Computed values

At the GGA-PBEsol level, Mn at the coincidence interface of Ir(111) with bcc Ta(110) (one solute atom per 0.77 nm², matched at 6:5 surface cells, rotated by 19.5°, Ta strained by 0.8% and -1.3%) (remark: the same calculation in r2SCAN missed its lab check; an idealized interface, with no sites tried inside the Ta; the conductor would break within itself first) shows a Rice-Wang change in the work of separation per solute atom (negative if embrittling) (solute on the Ir fracture surface) of -0.24 eV.
According to PBEsol on r2SCAN geometries, molybdenum interstitial in amorphous Ti₃₇Al₂₇C₃₆ (largest interstitial voids as initial sites, relaxed, arithmetic mean over sites) (remark: not checked against measurements; a learned potential made the glass; an estimate, as the glass settled further at some sites) has a solution energy (against bulk Mo) of 0.23 eV.
According to transition-state theory on r2SCAN+rVV10, one He atom in amorphous LaAlO3 (at one cell's bottleneck, in a ring of 1 Al, 3 La and 4 O atoms, centred 1.21 Å from the nearest atom of the undisturbed glass, closest contact He to O 2.15 Å) (remark: not checked against measurements; a learned potential made the glass; bonds of the glass change; the top is approximate, as no saddle converged; uncertain by an order of magnitude or more; a real film may be far more permeable) has a log10 of the permeability in mol/(m s Pa) (that cell's, dilute gas, 25 °C) of -35.2, a log10 of the permeability in mol/(m s Pa) (that cell's, dilute gas, 200 °C) of -27.1 and a log10 of the permeability in mol/(m s Pa) (that cell's, dilute gas, 400 °C) of -23.0.
At the ωB97M-V/SMD//B3LYP-D4 level, H₃PO₄-mediated Si–N bond cleavage in the SiF₃-NHSiF₃ cluster model of SiN_x in water (1 M etchant, 3 more waters treated explicitly, associative channel) (remark: this method missed its lab check; the change with temperature is unreliable; ωB97M-V's Si-N barriers are far below those from measured etch rates) shows a Gibbs energy barrier at 80 °C (largest rise from the reactants or any minimum reached first) of 44.7 kJ/mol, a log10 of the Eyring rate per bond in s⁻¹ (80 °C, 1 mol/L of etchant) of 6.3, a Gibbs energy barrier at 160 °C (largest rise from the reactants or any minimum reached first) of 55.5 kJ/mol and a log10 of the Eyring rate per bond in s⁻¹ (160 °C, 1 mol/L of etchant) of 6.3.
At the optB88-vdW//rev-vdW-DF2 level, Br loss from TaBr₅* to give TaBr₄* and Br* on the Si-terminated (10-12) facet of TaSi₂ already carrying 13.8 H adatoms per nm² (lateral cell area: 1.53 nm²) (remark: the same calculation in rev-vdW-DF2 missed its lab check on clean surfaces' barriers; it binds differently on the clean surface) shows an energy of the transition state less that on the clean surface, both relative to the gas of 1.32 eV.
According to transition-state theory on r2SCAN+rVV10, the reaction Bi(CH3)3(g) → Bi(CH3)2* + CH3* (dissociative adsorption; Bi(CH3)2 goes to the P atom and CH3 to the In atom) at two bonded surface atoms (bare In and bare P) on bare InP(110) (lateral cell size 1.47 nm²) (remark: this method missed its lab check on barriers) has a log10 of the rate of crossing the barrier in s⁻¹ (from the gas at 1 Torr, per free site, 400 °C) of -2.7, a log10 of the rate of crossing the barrier in s⁻¹ (from the gas at 1 Torr, per free site, 550 °C) of -2.0, a log10 of the rate of crossing the barrier in s⁻¹ (from the gas at 1 Torr, per free site, 700 °C) of -1.5, a log10 of the rate constant of crossing the barrier in s⁻¹ (from the adsorbed state, 400 °C) of 2.5, a log10 of the rate constant of crossing the barrier in s⁻¹ (from the adsorbed state, 550 °C) of 4.3 and a log10 of the rate constant of crossing the barrier in s⁻¹ (from the adsorbed state, 700 °C) of 5.5.
At the r2SCAN ΔSCF on r2SCAN+rVV10 geometries level, an N atom (bonded to O and Co) of intact adsorbed Co(CO)3(NO) on hydroxylated monoclinic HfO2(-111), with 2.3 terminal OH and 2.3 bridging OH per nm² (coverage 0.76 per nm²) (remark: its lab check passed, but had no case like this; a bond of the surface opens) shows a core-level N 1s binding energy (from the vacuum level of the adsorbate-free surface, calibrated to one measured line) of 405.60 eV.
According to LAK on r2SCAN geometries, 3C-SiC:Zn (F-43m, [Zn] = 1.5×10²¹ cm⁻³, 3.12% of Si sites) (neutral dopants on a regular lattice, r2SCAN cell of the dopant-free crystal, SOC off) (remark: not checked against measurements) has a calculated band gap of the undoped host of 2.134 eV.
At the HSE level, the Sc-H pair (Sc(Zr)–Hᵢ) in monoclinic ZrO₂ (charge +1, spin 1/2, about C1 symmetry, nucleus: Sc with 7 O at 2.11 to 2.27 Å and 1 H at 2.28 Å, part of the defect, 2.27 Å from the atom with the most spin) (remark: transition-metal guests' couplings missed their lab check; a lower, rearranged state exists) shows an isotropic ⁴⁵Sc hyperfine coupling a of -10.3 MHz and an axial ⁴⁵Sc hyperfine coupling b (A∥ = a + 2b) of -0.30 MHz.
According to r²SCAN, an O atom (bonded to 2 In and 2 Zn; 2.80 Å from the defect) at an O vacancy holding one H (charge +1; as H on metal; the missing O was bonded to 3 In and 2 Zn; nearest metals Zn at 1.9 Å, In at 2.1 Å, In at 2.5 Å, In at 2.7 Å and Zn at 2.7 Å) in amorphous In-Zn-O with In:Zn = 1:2 (remark: not checked against measurements; a learned potential made the glass; without the cell's charged background, about 0.2 eV higher per unit of positive charge; with the core hole its sign may differ) has an initial-state O 1s binding-energy shift (relative to its element's mean in the defect-free film) of 0.02 eV and an initial-state O 1s binding-energy shift (relative to the same atom without the defect) of 0.06 eV.
At the r2SCAN+rVV10 level, a metal-ferroelectric-metal stack of (001)-oriented Pca2_1 HfO₂ and Co-terminated CoSi₂(001) at zero bias (8 cation planes thick, fluorite-type CoSi2 strained to fit the film, abrupt single-domain model, polarization counted from cubic fluorite, polarized from bottom to top, with one O moved from the film's outermost layer into the electrode at the top interface, one per 52 Å², neutral cell) (remark: this method missed its lab check; the electrode is strained by up to 5.6%) shows an energy to move that O into the electrode of 3.48 eV.
According to RPBE, a single Pb atom adsorbed on Ta(110) (remark: the same calculation in r2SCAN+rVV10 missed its lab check on metal adatoms) has an adsorption energy from the free atom (negative if bound) of -3.366 eV.